DFT results

r²SCAN+rVV10 predicts that B impurity at the coincidence-matched Ru(0001)/bilayer-graphene heterointerface (most stable site, one solute atom per 0.82 nm², matched at 13:16 surface cells, rotated by 13.9°, graphene strained by -1% and -1%) (remark: an idealized interface, with no sites tried inside the graphene) has a d_min(B-Ru) at the B solute of 2.16 Å, a net Bader charge of the B solute of -0.21 e and a boron solute atomic volume from Voronoi analysis of 13.6 Å^3.